GeSi4C [#156], (11-20) facet, 3.6 Å film / DFT (PBEsol) / theoretical electronic band gap: 0.5 eV
Ru2PtNi [P3m1], (11-20) surface, 6.7 Å film / DFT (PBEsol) / avg. NN distance rNN: 2.486 Å / height difference between the highest and lowest nuclei in the film: 5.336 Å / shortest interatomic distance d_min: 2.377 Å
Mo2SeTe3 [P3m1], neutral Mo vacancy (next to 3 Se and 3 Te), 24-atom cell / rev-vdW-DF2 / mean outward NN displacement Δr around the defect: -0.052 Å / maximum atomic displacement in the host lattice: 0.127 Å
Zn4SSeTe2 [#6] / RPBE (remark: doubtful: it includes the strain energy of another functional's geometry) / formation energy from the elements: -0.5 eV atom⁻¹
SnCdSSe [R3m] / HSE06@PBE (remark: doubtful: the step to a band edge, which was taken from another method's bands, may not hold here) / theoretical electronic band gap: 0.6 eV
wurtzite zinc telluride [#186], (11-20) facet, 6.4 Å film / DFT (PBEsol) / γ_surf: 0.3 J m⁻² [experimental value: ZnTe (F-43m): surface energy 0.56 J/m² ((110) face, fracture energy, fracture experiments)]
BiSbSeTe2 [#2] / rev-vdW-DF2 / theoretical electronic gap between occupied and empty levels: 0.021 eV
Ta2W2C3N [#42] / DFT (PBEsol) / formation energy from the elements: -0.5 eV atom⁻¹
AlInGa2SbAs3 [#6] / DFT (PBEsol) (remark: doubtful: the gap is so narrow that the bands may be inverted) / hole effective mass (harmonic mean over directions): 0.056 mₑ
copper(I) oxide [#224], (111) facet, 9.7 Å film / DFT (PBEsol) / electron affinity (EA): 4.3 eV [experimental value: Cu2O (cuprite, Pn-3m): electron affinity 3.1 eV (300 K, approximate)]
CuSnO2 [#99], 2D slab, 3 layers / DFT (r2SCAN) / DOS within ~0.2 eV of EF: 0.233 states/eV per atom
CSi3 [#115], Co_Si (next to 2 C), 1 in 24 / DFT (PBEsol) / energy of substitution: -0.9 eV